{"compound": "RuIr2B2(10-11)", "space_group": "P6_3/mmc, no. 194", "method": "r2SCAN", "WF [eV]": 5.15}
{"compound": "monoclinic TlGaS2", "space_group": "C2/c, no. 15", "method": "r2SCAN+rVV10", "formation energy per atom [eV/atom]": -0.77}
{"compound": "Mn4O7", "space_group": "R-3, no. 148", "method": "r2SCAN+U", "formation energy per atom [eV/atom]": -1.87}
{"compound": "HfNiSi", "space_group": "Pnma", "method": "r2SCAN", "mass density [g/cc]": 10.18, "energy relative to the most stable decomposition products [meV/atom]": -44, "cohesive energy [eV/atom]": 6.14, "D(EF) [per eV per atom]": 0.12}
{"compound": "Ba7Ag2Bi", "space_group": "Cmc21", "method": "r2SCAN+rVV10", "formation energy per atom [eV/atom]": -0.38}
{"compound": "Sc3RuC4", "space_group": "Immm", "system": "(101) surface", "method": "PBEsol", "WF [eV]": 2.80}
{"compound": "UNF3", "space_group": "R-3c, no. 167", "method": "r2SCAN+rVV10", "G [GPa]": 77, "modulus of elasticity [GPa]": 183}
{"compound": "SnGe2I6", "space_group": "Fdd2", "method": "r2SCAN+rVV10", "mass density [g/cc]": 5.02, "energy relative to the most stable decomposition products [meV/atom]": 23, "cohesive energy [eV/atom]": 2.61}